With RPBE, we obtain for Al2 Ta1 in P6/mmm a volume of 16.5 Å^3/atom.
With EAM (force field), we obtain for Co3NiCu in R3m a volume of 11.2 Å^3/atom.